At the r2SCAN+rVV10 level, Sc3SeI7 [P3m1] shows a magnetization M of 0.00 μ_B/atom.
According to the learned potential PET-MAD, at its own relaxed structure and not DFT's, KPb2Pd3 [No. 183] has a volume per atom (ML potential) of 23.08 Å^3/atom, a formation energy calculated with a machine-learned force field (MLFF) of -0.289 eV per atom and an energy above competing phases from a machine-learned potential of 50 meV per atom.
According to PBEsol+DMFT at 600 K with U = 4.6 eV, paramagnetic, Mn3O4 [No. 141] (u: 4.6, double counting: following, kelvin: 600) has a calculated paramagnetic-phase band gap from dynamical mean-field theory of 1.9 eV, a largest screened local moment along one axis from paramagnetic DMFT of 4.8 Bohr magnetons and a max. local √⟨m_z²⟩ (DMFT) of 4.79 Bohr magnetons.
At the r2SCAN level, HfMg2O4 [No. 227] shows an energy relative to the most stable decomposition products of 78 meV per atom.